Computed values

Q: What does r2SCAN ΔSCF on r2SCAN+rVV10 geometries give for an F atom (bonded to 3 Mo of the surface) of the adsorbed product of the step WF6 → WF5* + F* on bare Mo(110) (coverage 0.89 per nm²) (remark: not checked against measurements; the product may have lower forms)?
A: The ΔBE(F 1s) vs. F bonded to W in WF6(g) (adsorbate-free surface work function Φ added) is -4.11 eV, the initial-state component of the F 1s binding energy shift with respect to F bound to W in gaseous WF6, vacuum-referenced by adding the adsorbate-free surface's work function is -0.88 eV and the F 1s core-level shift minus its initial-state part, both relative to F bonded to W in gas-phase WF6 and with the adsorbate-free surface work function added is -3.23 eV.

Task: estimate the r2SCAN+rVV10 result for a single Ag adatom at a close-packed step of Cu(100).
Answer: total-energy difference, adatom at the base of the step minus adatom on the terrace -0.407 eV

Q: What does r2SCAN-D4//ωB97X-D3(BJ) give for the gas-phase ion-pair formation e⁻ + AlBr3(PMe3) → AlBr3⁻ + PMe3⁺ + e⁻ (remark: not checked against measurements)?
A: The thermochemical threshold Eth(0 K) is 7.51 eV.

Task: estimate the transition-state theory on HSE06-D3(BJ)//r2SCAN+rVV10 result for the reaction Si-H* + MoO2Br2 → Si-Br* + MoHO2Br on dimerized Si(100)-(2×1) surface saturated with one H atom per dimer atom (1.18 nm² slab cell, gas phase at 10 Pa) (remark: r2SCAN+rVV10 missed its lab check on sticking probabilities; with estimated vibrations).
Answer: lg(r_net / s⁻¹) per site, competing pathways excluded, T = 150 °C -4.9, lg(r_net / s⁻¹) per site, competing pathways excluded, T = 250 °C -4.2, lg(r_net / s⁻¹) per site, competing pathways excluded, T = 350 °C -3.7 and lg(r_net / s⁻¹) per site, competing pathways excluded, T = 450 °C -3.3

Q: What does harmonic transition-state theory on optB88-vdW//rev-vdW-DF2 give for BH2F(ads) → BH2(ads) + F(ads) on the W(110) surface (remark: the same calculation in rev-vdW-DF2 missed its lab check on barriers)?
A: The log₁₀ of the forward rate constant kf (s⁻¹) at 200 °C is 7.6, the log₁₀ of the forward rate constant kf (s⁻¹) at 300 °C is 8.5, the log₁₀ of the forward rate constant kf (s⁻¹) at 400 °C is 9.1, the log10 of the reverse rate coefficient in s⁻¹ per surface site at 300 °C, for unit coverages of the reacting species is 5.8 and the log10 of the reactive sticking probability at 300 °C is 0.0.

Q: What does HSE06-D3(BJ)//r2SCAN+rVV10 give for the reaction Y* + 3 F* + SiI4(g) → Y vacancy + YF2I(g) + SiFI3(g) at a top Y atom (originally bonded to 8 F) on (010) YF3 (simulation cell with a 1.66 nm² cross-section parallel to the surface) (remark: r2SCAN+rVV10 missed its lab check on which materials etch)?
A: The energy of the overall reaction per atom removed is 5.52 eV.

Q: What does ωB97M-V//ωB97X-D3(BJ) give for the gas-phase dissociative electron attachment e⁻ + BMe2(PH3) → BMe2⁻ + PH3 (remark: not checked against measurements)?
A: The thermochemical threshold Eth(0 K) is 0.81 eV.

Task: estimate the rev-vdW-DF2//r2SCAN+rVV10 result for the reaction Al* + 3 F* + 2 Hacac(g) → Al vacancy + AlF(acac)2(g) + 2 HF(g) at a top Al atom (originally bonded to 2 O and 2 F) on am-Al2O3 with 7.2 F per nm² of surface (simulation cell with a 1.11 nm² cross-section parallel to the surface) (remark: r2SCAN+rVV10 missed its lab check on which materials etch; one patch of a glass that a learned potential made; the surface is metastable, as it has a lower form).
Answer: energy of the overall reaction per atom removed 1.89 eV

Q: What does r²SCAN give for Zn_Ga in InGaZnO4 (space group P2/m) (cation-ordered structure, lowest-energy configuration for each charge state) (remark: not checked against measurements)?
A: The relaxation volume in charge state -1 with the Fermi level at the valence band maximum is 1.3 Å³, the relaxation volume (charge state -1, electron reservoir at the CBM) is -1.9 Å³, the dE_f/dε_∥ ((001) biaxial strain, tension positive, charge state -1, EF = E_VBM) is -79 meV/% and the slope of defect formation energy vs. tensile strain, uniaxial stress along [100], charge -1, Fermi level at the valence band edge is -8 meV/%.

Q: What does r2SCAN+rVV10 give for Y-doped wurtzite AlN with Y on 16.7% of cation sites ((0001) film, +1% biaxial strain, one Al40Y8N48 SQS, lowest-barrier unconstrained switching path found, 48 f.u.) (remark: not checked against measurements)?
A: The barrier height for polarization switching is 61.7 meV per formula unit.

Task: estimate the B2GP-PLYP-D3(BJ)//ωB97X-D3(BJ) result for the gas-phase dissociation AsH(NMe2) → AsH + NMe2 (remark: not checked against measurements).
Answer: bond dissociation energy (BDE) at 0 K 2.38 eV

Task: estimate the r2SCAN+rVV10//rev-vdW-DF2 result for the reaction Mo((CH3)3CN)* → Mo* + (CH3)3CN* on Si-terminated tetragonal MoSi2(112) (remark: this method puts whole depositions too far uphill).
Answer: reaction energy with each species adsorbed separately 0.32 eV

Q: What does PBEsol give for a 5-atom indium nucleus on the surface of monolayer MoS2 (most stable configuration found, no reaction with the surface) (remark: the same calculation in r2SCAN+rVV10 missed its lab check; a larger cell may hold a lower, longer shape)?
A: The cluster binding energy per atom vs. separated adatoms on the surface (positive = bound) is 0.56 eV, the binding energy of one atom to the rest of the adsorbed cluster, relative to an isolated adatom (positive if bound) is 0.62 eV, the Eb/n relative to isolated gas-phase atoms (positive = bound) is 1.85 eV and the fragmentation energy into adsorbed clusters of 3 and 2 atoms is 1.48 eV.

Q: What does rev-vdW-DF2 give for Rh2Al5 (space group P63/mmc) (remark: not checked against measurements)?
A: The harmonic-level free energy change on formation from the elements at 200 °C is -0.715 eV per atom, the harmonic-level free energy change on formation from the elements at 300 °C is -0.712 eV per atom and the harmonic-level free energy change on formation from the elements at 400 °C is -0.709 eV per atom.

Q: What does LDA give for the polar Pca2₁ phase of ZrO2 with 6.25 cat.% Y and compensating vacancies on 1.56% of O sites, the Y filling adjacent cation planes perpendicular to b in turn (zero stress, Zr30Y2O63 supercell, homogeneous switching with the polar and spacer layers exchanging roles) (remark: the same calculation in r2SCAN+rVV10 missed its lab check; real films switch at far lower fields)?
A: The intrinsic coercive field from the maximum slope of the switching path, forward is 9.5 MV/cm and the Ec (intrinsic, max. path slope, backward) is 8.1 MV/cm.

Q: What does LAK + Boltzmann transport with a constant relaxation time give for CuAu-type MgIn (at the r2SCAN equilibrium geometry) (remark: the same calculation in r2SCAN missed its lab check on Hall coefficients for a constant mean free path; the mean Hall coefficient's sign depends on the scattering that is assumed)?
A: The 295 K ordinary Hall coeff. (low field, B along a, − for electrons, + for holes) is -0.184 ×10⁻¹⁰ m³/C, the ordinary part of the weak-field Hall coefficient at 295 K for H//c (RH < 0 if electron-like) is -0.019 ×10⁻¹⁰ m³/C and the directional mean of the ordinary Hall coefficient for ωcτ ≪ 1 at 295 K (RH < 0 for electrons) is -0.129 ×10⁻¹⁰ m³/C.

Task: estimate the r²SCAN result for Li_i–Li_Ga in GaN (charge -1, Cs symmetry, local vibrational mode: the 8th highest of 9 found about its light atoms, in a phonon gap) (remark: further local modes may be missing).
Answer: fraction of the mode's kinetic energy on the defect Li atom that is closer to its nearest N 0.57, fractional contribution to the mode's kinetic energy from the defect lithium atom whose nearest nitrogen neighbour is further away 0.09, fractional contribution to the mode kinetic energy from a Ga neighbour 2.33 Å away from the Li of the defect 0.04 and angle between the c axis and the displacement of the defect Li atom with the shorter nearest-N distance 87 deg

Q: What does B2GP-PLYP-D3(BJ)//ωB97X-D3(BJ) give for the gas-phase dissociative electron attachment e⁻ + SiF3(NHtBu) → SiF3⁻ + NHtBu (remark: not checked against measurements)?
A: The thermochemical threshold Eth(0 K) is 2.54 eV.

Q: What does scalar-relativistic MP2 give for the H–Mn pair (neutral atoms, isolated) (lowest state found, E(AB) − E(A) − E(B)) (remark: not checked against measurements)?
A: The pair potential V(r) at r = 0.05 Å is 5047.6 eV, the pair potential V(r) at r = 0.07 Å is 3203.7 eV, the pair potential V(r) at r = 0.1 Å is 1902.6 eV, the pair potential V(r) at r = 0.125 Å is 1346.1 eV, the pair potential V(r) at r = 0.15 Å is 1002.6 eV and the pair potential V(r) at r = 0.2 Å is 608.8 eV.

Q: What does RPBE + transition-state theory with a kT/h prefactor give for an ordinary bond between two As atoms in the near-interface region of Al2O3 on (001)-oriented, As-terminated In0.5Ga0.5As (1.2 Å into the In0.5Ga0.5As from interface 1, the upper As-terminated (001) face of In0.5Ga0.5As against Al2O3, total charge 0, reaction: among the atoms of As-As + H2, a step that breaks As-As and H-H and forms As-H and As-H) (remark: one path at one site in one model; a more direct path may be much lower; not checked against measurements)?
A: The log10 kf (kf in s⁻¹, ZPE-corrected) at 125 °C is 0.8, the log10 kf (kf in s⁻¹, ZPE-corrected) at 400 °C is 6.0, the common logarithm of the zero-point-corrected back-reaction rate in s⁻¹ at 125 °C is 6.5 and the common logarithm of the zero-point-corrected back-reaction rate in s⁻¹ at 400 °C is 9.4.

Q: What does PBEsol give for LiSr2Ge3 (space group Pnnm) (r2SCAN structure, axes c < a < b)?
A: The resistivity–mean free path product for transport along a, constant-λ approximation is 79.8 ×10⁻¹⁶ Ω m², the resistivity–mean free path product for transport along b, constant-λ approximation is 970 ×10⁻¹⁶ Ω m², the (ρ₀λ)_c, constant mean free path is 20.1 ×10⁻¹⁶ Ω m² and the ρλ product (constant mean free path, from the direction-averaged conductivity) is 47.4 ×10⁻¹⁶ Ω m².

Q: What does PBE0-D3(BJ) give for the gas-phase reaction Al(CH3)I2 → AlI + CH3I (remark: the same calculation in ωB97M-V missed its lab check on main-group barriers)?
A: The activation enthalpy of an individual reaction step at 298 K is 369.1 kJ/mol and the one-step entropy of activation (298 K, 1 bar) is 13 J/(mol K).

Task: estimate the ωB97X-D3(BJ) result for gaseous BH2I⁺ (doublet, cation of: iodoborane).
Answer: zero-point vibrational energy 0.523 eV

Task: estimate the transition-state theory on optB88-vdW//r2SCAN+rVV10 result for the reaction O-H* + Hf(NMe2)4 → O-Hf(NMe2)3* + HNMe2 (Hf(NMe2)4 = tetrakis(dimethylamido)hafnium) at a full inhibitor layer of butyltrihydroxysilane (bound by Si(nBu)(OH)3 + H* → SiC4H11O2* + H2O; 2.8 per nm²) on amorphous SiO2 surface with an OH density of 4.1 nm⁻² (1.45 nm² slab cell, gas phase at 10 Pa) (remark: not checked against measurements; an unconfirmed saddle; one patch of a glass that a learned potential made; the slab has a lower form; with estimated vibrations).
Answer: log10(k/s⁻¹) from the adsorbed state at 250 °C 3.5